Task: estimate the PBE+D3(BJ) result for trigonal ordered InP₀.₂₅Sb₀.₇₅ (P3m1, trigonal).
Answer: density of states within about 0.2 eV of the Fermi energy 0.057 states/eV per atom

Task: estimate the optB88-vdW result for Ti4Si3Ge (P2/m) (-1.2% biaxial strain in the (001) plane).
Answer: density of states within about 0.2 eV of the Fermi energy 0.529 states/eV per atom